hybrid DFT (HSE06) run on high quartz (O2Si) finished: calculated bandgap = 7.5 eV; vs experiment: O2Si (phase not stated): band gap 9.0 eV (indirect)
r²SCAN+rVV10 run on C16H48Ge4Al2P2 (P-1) finished: effective mass of electrons = 3.38 mₑ
hybrid DFT (HSE06) run on AlCu2GaSSe3 (P1) finished: lattice parameter a = 5.565 angstrom, b = 5.582 angstrom, lattice constant c = 6.718 angstrom, crystallographic density Dx = 4.821 g/cc, average nearest-neighbour interatomic distance = 2.338 angstrom
SevenNet-0 (machine-learned potential) run on Co2Sn3 (P-3m1) finished: Voigt–Reuss–Hill shear modulus = 22.36 GPa, VRH-averaged elastic modulus E = 62.90 GPa, C11 = 141.2 GPa, C12 = 99.64 GPa, C13 = 96.93 GPa, C33 = 141.4 GPa